Task: estimate the DFT (r2SCAN) result for MgV2O6 (space group C2).
Answer: total magnetic moment per atom 0.00 Bohr magnetons per atom

Q: What does r²SCAN+U give for FeGeF6 (space group P-1)?
A: The mean atomic volume is 12.2 Å^3/atom.

Task: estimate the r²SCAN+U result for FeGaN2F6 (space group Ima2).
Answer: ρ 3.30 g cm⁻³ and E_hull (compound itself excluded from the hull) 14 meV/atom

Task: estimate the hybrid DFT (HSE06) result for TlZnPS4 (space group I222).
Answer: calculated min. direct gap 3.65 eV

Q: What does DFT (r2SCAN) give for rubidium copper zirconium sulfide (Rb3CuZrS4) (space group P2/c)?
A: The calculated min. direct gap is 2.01 eV.

Task: estimate the DFT (r2SCAN) result for sodium gadolinium telluride (NaGdTe2) (space group R-3m).
Answer: total magnetic moment per atom 0.00 Bohr magnetons per atom

Task: estimate the r²SCAN+U result for VOClF (space group Cc).
Answer: bulk elastic modulus 38 GPa

Task: estimate the the RPA on formation and cohesion (on PBEsol's orbitals) result for BaBi2 intermetallic (space group P2_1/m).
Answer: ΔEf^RPA -0.76 eV atom⁻¹ and cohesive energy E_coh from ACFDT-RPA 3.02 eV atom⁻¹

Q: What does r²SCAN+D4 give for C4N4S (space group P-1)?
A: The mean atomic volume is 15.3 Å^3/atom.

Task: estimate the r²SCAN+rVV10 result for CuCs2SbSe4 (space group Fddd).
Answer: ρ 4.79 g cm⁻³, E_hull (compound itself excluded from the hull) 56 meV/atom and cohesive energy of the solid 3.17 eV atom⁻¹

Q: What does r²SCAN+U give for manganese iron gallium oxide (MnFeGaO4) (space group Cm)?
A: The largest atom-resolved magnetic moment is 3.99 μB, the magnetization is 0.00 T, the Fermi-level spin polarization magnitude is 100 % and the ferromagnetic stabilization energy relative to the lowest competing magnetic order is -56 meV per magnetic atom.
In the lab, MnFeGaO4 (spinel, Fd-3m) shows a saturation moment per atom of 0.0786 μB (slowly cooled).

Task: estimate the r²SCAN+rVV10 result for rubidium scandium vanadium oxide (Rb3ScV2O8) (space group P-3m1).
Answer: total magnetic moment per atom 0.00 Bohr magnetons per atom